Calculated properties

When Ba4 La1 O5(100) [I4] (8.5 Å film) is calculated with HSE06, the density of states within about 0.2 eV of the Fermi energy is 0.181 states/eV per atom.

When Mo1 Ta1(110) [P4mm] (4.5 Å film) is calculated with HSE06 (remark: doubtful), the density of states within about 0.2 eV of the Fermi energy is 0.967 states/eV per atom.

When the (010) surface of Sc6IrCo5 [Cmmm] (6.6 Å film) is calculated with vdW-DF-cx, the density of states within about 0.2 eV of the Fermi energy is 1.073 states/eV per atom, the near-EF spin polarization is -29.94 % and the maximum spin magnetic moment on a single atom is 0.300 Bohr magnetons.

We ran PBEsol on Al1 Fe5 Mn2(100) [I4/mmm] (7.7 Å film) and found that its density of states within about 0.2 eV of the Fermi energy is 1.298 states/eV per atom, its near-EF spin polarization is 11.02 % and its maximum spin magnetic moment on a single atom is 2.390 Bohr magnetons.

When Ag1 Sr1 Te3 V1(001) [P2₁/m] (9.4 Å film) is calculated with r2SCAN, the density of states within about 0.2 eV of the Fermi energy is 0.392 states/eV per atom, the near-EF spin polarization is 99.81 % and the maximum spin magnetic moment on a single atom is 2.303 Bohr magnetons.

When Co2 Ge3 Rh1 Sc3(010) [Amm2] (5.5 Å film) is calculated with r2SCAN, the density of states within about 0.2 eV of the Fermi energy is 0.609 states/eV per atom, the near-EF spin polarization is -20.47 % and the maximum spin magnetic moment on a single atom is 1.728 Bohr magnetons.

When Al1 C1 Nb1 Zr1(112̄0) [P3̄m1] (8.0 Å film) is calculated with MVS, the density of states within about 0.2 eV of the Fermi energy is 0.564 states/eV per atom.

We ran vdW-DF2 on Ir3 Pt1(100) [I4/mmm] (5.8 Å film) and found that its density of states within about 0.2 eV of the Fermi energy is 1.370 states/eV per atom.

We ran PBEsol on HfZr3Nb [P-1] and found that its density of states within about 0.2 eV of the Fermi energy is 1.333 states/eV per atom, its shear modulus (VRH average) is 28.96 GPa, its E_Hill is 79.62 GPa, its Poisson's ratio from the Hill-averaged bulk and shear moduli is 0.375, its longitudinal wave velocity of the polycrystalline aggregate is 4.101 km s⁻¹ and its shear sound speed (polycrystalline) is 1.835 km s⁻¹.

When Ir4 Nb3 Zn1(110) [P4/mmm] (4.0 Å film) is calculated with PBEsol, the density of states within about 0.2 eV of the Fermi energy is 0.852 states/eV per atom.

We ran r2SCAN on Mn1 Se8 Ti4(001) [F4̄3m] (5.2 Å film) and found that its density of states within about 0.2 eV of the Fermi energy is 0.626 states/eV per atom, its near-EF spin polarization is 97.90 % and its maximum spin magnetic moment on a single atom is 4.406 Bohr magnetons.

We ran r2SCAN+D3(BJ)-ATM on Ga1 O1 Sc3 [Cmcm] and found that its density of states within about 0.2 eV of the Fermi energy is 0.655 states/eV per atom.

When La2 Pd2 Rh1 Sn3 Y1 [Amm2] is calculated with HSE06, the density of states within about 0.2 eV of the Fermi energy is 0.327 states/eV per atom.

When Ga1 Mg1 Pd1(101̄0) [P6̄2m] (21.3 Å film) is calculated with vdW-DF-cx, the density of states within about 0.2 eV of the Fermi energy is 0.338 states/eV per atom.

When C1 N1 Nb2(110) [Cmc2₁] (8.2 Å film) is calculated with HSE06, the density of states within about 0.2 eV of the Fermi energy is 0.280 states/eV per atom.

When Fe1 Ge4 Ni1 Y2(010) [Amm2] (8.2 Å film) is calculated with HSE06, the density of states within about 0.2 eV of the Fermi energy is 0.349 states/eV per atom.

We ran HSE12s on Mo3N2 [R-3m] and found that its density of states within about 0.2 eV of the Fermi energy is 0.429 states/eV per atom.

We ran r2SCAN on Co1 Fe2 Mn2(0001) [R3̄m] (9.9 Å film) and found that its density of states within about 0.2 eV of the Fermi energy is 1.235 states/eV per atom.

We ran PBEsol+SOC on Ca1 Co1 Ge2 Mn1 [I4̄m2] and found that its density of states within about 0.2 eV of the Fermi energy is 0.514 states/eV per atom, its maximum spin magnetic moment on a single atom is 2.413 Bohr magnetons and its largest absolute orbital contribution to an atom's magnetic moment is 0.022 Bohr magnetons.

When Ag2 Mg6 Pt1(101̄1) [P3̄m1] (3.7 Å film) is calculated with HSE06 (remark: doubtful), the density of states within about 0.2 eV of the Fermi energy is 0.417 states/eV per atom.

When As1 Na1 Te2 Zr2(112̄0) [R3̄m] (5.9 Å film) is calculated with PBEsol, the density of states within about 0.2 eV of the Fermi energy is 0.355 states/eV per atom.

When Co1 Ni2 Si5 V1(100) [Imm2] (7.6 Å film) is calculated with r2SCAN+rVV10, the density of states within about 0.2 eV of the Fermi energy is 0.347 states/eV per atom.

We ran SOGGA on a thin (100)-oriented layer of N5 Zr4 (about 11 Å thick, with C for the outermost N) and found that its density of states within about 0.2 eV of the Fermi energy is 0.147 states/eV per atom.

When Al2 Au1 Zr1(010) [Cmcm] (15.3 Å film) is calculated with HSE06, the density of states within about 0.2 eV of the Fermi energy is 0.456 states/eV per atom.

We ran r2SCAN+SOC on In1 La8 Mg2(001) [C2/m] (22.8 Å film) and found that its density of states within about 0.2 eV of the Fermi energy is 1.102 states/eV per atom.

When the (101) surface of Sc3Ru2Au [P4/mmm] (12.3 Å film) is calculated with HSE06, the density of states within about 0.2 eV of the Fermi energy is 0.387 states/eV per atom.

When Ag3 Cu1(112̄0) [R3̄m] (12.7 Å film) is calculated with HSE06, the density of states within about 0.2 eV of the Fermi energy is 0.262 states/eV per atom.

We ran PBEsol on Nb11 Ta1(001) [Immm] (9.8 Å film) and found that its density of states within about 0.2 eV of the Fermi energy is 1.008 states/eV per atom.

We ran r2SCAN on a thin (110)-oriented layer of Al3 Mg1 Ru2 (about 9 Å thick (on the ordered crystal's own axes)) and found that its density of states within about 0.2 eV of the Fermi energy is 0.453 states/eV per atom.

We ran HSE06 on Pd3 V1 [Pm3̄m] and found that its density of states within about 0.2 eV of the Fermi energy is 0.738 states/eV per atom, its near-EF spin polarization is 37.72 % and its maximum spin magnetic moment on a single atom is 2.159 Bohr magnetons.

We ran PBEsol on the (11-20) surface of Ti2Ru4PtAl3 [R3m] (6.4 Å film) and found that its density of states within about 0.2 eV of the Fermi energy is 0.670 states/eV per atom.

When Ag5 Au1(101̄0) [P6̄2m] (12.9 Å film) is calculated with GAM, the density of states within about 0.2 eV of the Fermi energy is 0.261 states/eV per atom.